Calculations on corundum-type In2O3 in R-3c (-0.75% biaxial strain in the (11-20) plane) with HSE yield a computed smallest direct gap of 2.774 eV. Measurements on unstrained In2O3 (Ia-3) find a band gap of 2.6 eV.

Calculations on monoclinic MgCdZn2S4 in No. 8 with r²SCAN+SOC yield a computed smallest direct gap of 2.468 eV.